Computed values

interstitial fluorine in amorphous indium gallium zinc oxide (In:Ga:Zn = 1:1:2), site occupied as fluoride at defect charge -1, F bound 2.05 Å from Zn and 2.12 Å from In, electron chemical potential at the CBM, ½F2 reference state; HSE06 (remark: a learned potential made the glass; not checked against measurements; one site in one model); charged-state formation energy (q = -1) -3.14 eV
wurtzite ZnO [P63mc], interstitial Cu, charge +1, no free-carrier scattering, averaged over directions; PBEsol (partly with r²SCAN force constants) + T-matrix and Boltzmann transport (remark: the same calculation in r2SCAN missed its lab check on dopants that give free carriers; the defect's scattering is probably a little low); κ_L at 300 K with 1 × 10¹⁷ defects/cm³ 46.3 W/(m·K); phonon thermal conductivity at 300 K and a defect density of 1 × 10¹⁸ cm⁻³ 45.6 W/(m·K); phonon contribution to the thermal conductivity at 300 K with 1 × 10¹⁹ defects per cm³ 40.9 W/(m·K); κ_ph (T = 300 K, N_def = 1 × 10²⁰ cm⁻³) 26.3 W/(m·K); phonon heat conductivity for 1 × 10²¹ defects per cubic centimeter at 300 K 10.5 W/(m·K)
pair of neutral Cr and Re atoms in vacuum, state: lowest found, energy reference: free atoms; scalar-relativistic CCSD(T) (remark: not checked against measurements; lacks spin-orbit coupling, which matters here); interaction energy at a separation of 2 Å -1.099 eV
gas-phase EI fragmentation pathway CrO2Cl + e⁻ → CrO2 + Cl⁺ + 2e⁻; ωB97M-V//ωB97X-D3(BJ) (remark: not checked against measurements; the double hybrid and the other functionals disagree); thermochemical reaction threshold ΔE(0 K) 16.46 eV
substitutional nitrogen impurity (N_O) in an amorphous oxide of In and Zn in the atomic ratio 1:5; HSE06 (remark: a learned potential made the glass; not checked against measurements, and a related check on crystals missed; a single hole may be bound too weakly); standard deviation over sites of the effective correlation energy U 0.33 eV
first intermediate in the aqueous cleavage of the Al-O bond of [Al(OH)3-OSi(OH)3]⁻ (a cluster model of a silicate of Al) by HF2⁻, 3 further explicit waters, etchant at 1 mol/L, a path on which the metal first binds the new group; at this point: with the bond whole and a new group other than water on the metal; B3LYP-D4/C-PCM (remark: continuum solvation is poor at so high a charge); r(Al–O_leaving) 1.740 angstrom; Al–F bond distance (new bond) 1.717 angstrom; bond angle between the newly attached and departing groups 108 deg
pair of neutral Zn and Xe atoms in vacuum, state: lowest found, energy reference: free atoms; scalar-relativistic LDA (remark: not checked against measurements); interaction energy at a separation of 2.2 Å 2.129 eV; interaction energy at a separation of 2.4 Å 1.112 eV; interaction energy at a separation of 2.6 Å 0.555 eV; interaction energy at a separation of 2.8 Å 0.246 eV; interaction energy at a separation of 3 Å 0.078 eV; interaction energy at a separation of 3.25 Å -0.021 eV
formation of the GaBr2⁺/Cl⁻ ion pair in electron collisions with free GaClBr2 molecules; ωB97M-V//ωB97X-D3(BJ) (remark: not checked against measurements); thermochemical reaction threshold ΔE(0 K) 8.27 eV